rev-vdW-DF2 run on CO adsorbed on Al/Ni-terminated NiAl(110) precovered with 8.5 CO per nm², 0.94 nm² cell finished: minimum adsorbate–surface C–Al distance = 2.03 Å, d_C–O of the adsorbed species = 1.15 Å
rev-vdW-DF2 run on CH3 adsorbed on Al-terminated θ-CuAl2(001) precovered with 2.2 acac per nm², 1.83 nm² cell, acac: acetylacetonate (remark: the surface itself rearranges; the layer rearranges into a higher form than its reference, and a lower one may exist; the layer has a lower arrangement that the search missed) finished: minimum adsorbate–surface C–Al distance = 2.00 Å, d_C–H of the adsorbed species = 1.10 Å
r2SCAN+rVV10 run on AlMe3 adsorbed on fluorinated α-Al2O3(0001), with 5.1 terminal F and 5.1 bridging F per nm², adsorbed as the whole molecule, 0.73 per square nanometre (remark: partly dissociated, with a bond stretched by over 18%; at best metastable, as a reacted form is lower in r2SCAN+rVV10) finished: shortest C-Al bond length between adsorbate and surface = 2.00 Å, shortest Al-F bond length between adsorbate and surface = 1.79 Å, largest adsorption-induced change in Al-C bond length = 0.509 Å, largest adsorption-induced change in C-H bond length = 0.010 Å
rev-vdW-DF2 run on CH3CHCH adsorbed on Al-terminated Al3Ta(110) finished: minimum adsorbate–surface C–Al distance = 2.04 Å, d_C–H of the adsorbed species = 1.10 Å, maximum C–C bond distance in the adsorbate = 1.50 Å
rev-vdW-DF2 run on CHC adspecies on the Al termination of RuAl(100) finished: minimum adsorbate–surface C–Al distance = 1.96 Å, minimum adsorbate–surface C–Ru distance = 2.28 Å, intra-adsorbate C–C bond length = 1.38 Å, d_C–H of the adsorbed species = 1.10 Å
rev-vdW-DF2 run on CH3CCCCH3 adsorbed on Al/Rh-terminated RhAl(110) finished: minimum adsorbate–surface C–Al distance = 2.05 Å, minimum adsorbate–surface C–Rh distance = 2.13 Å, maximum C–C bond distance in the adsorbate = 1.52 Å
rev-vdW-DF2 run on CH₃C(O)CHCCH₂ adsorbed on the Al/Sc-terminated Al₃Sc(111) surface finished: minimum adsorbate–surface C–Al distance = 2.03 Å, minimum adsorbate–surface C–Sc distance = 2.27 Å, minimum adsorbate–surface O–Al distance = 1.89 Å, minimum adsorbate–surface O–Sc distance = 2.15 Å, maximum C–C bond distance in the adsorbate = 1.54 Å, d_C–O of the adsorbed species = 1.38 Å
rev-vdW-DF2 run on Al(CH₃CH(CH₂)CH₃)3F/γ-TiAl(110) (Al-terminated) finished: minimum adsorbate–surface C–Al distance = 2.55 Å, minimum adsorbate–surface F–Al distance = 1.83 Å, longest aluminum-carbon bond length in the adsorbate = 2.05 Å, maximum C–C bond distance in the adsorbate = 1.54 Å, d_Al–F of the adsorbed species = 1.88 Å
rev-vdW-DF2 run on C₂H₅ adspecies on the Al termination of Al₃Ti(110) finished: minimum adsorbate–surface C–Al distance = 2.02 Å, longest carbon-hydrogen bond length in the adsorbate = 1.11 Å, intra-adsorbate C–C bond length = 1.53 Å